Simulation summary

We ran r2SCAN on wurtz-stannite Cu$_{2}$HgSiS$_{4}$ (temperature: 300 K) and found that its lattice thermal conductivity is 1.6 W/(m K), its isotopically pure lattice thermal conductivity is 1.6 W/(m K), its lattice thermal conductivity in 100 nm grains is 0.85 W/(m K), its lattice thermal diffusivity is 0.81 mm²/s, its isochoric heat capacity is 1.92 MJ/(m³ K) and its heat capacity weighted anharmonic linewidth percent of frequency is 4.1.
We ran r2SCAN on Rb$_{2}$(NH$_{3}$)$_{2}$C$_{2}$ in C2/m, #12 and found that its rms displacement at 298 K (N, a) is 0.184 Å, its rms displacement at 298 K (N, b) is 0.178 Å, its rms displacement at 298 K (N, c) is 0.175 Å, its rms displacement at 298 K (H, a) is 0.217 Å, its rms displacement at 298 K (H, b) is 0.203 Å and its rms displacement at 298 K (H, c) is 0.210 Å.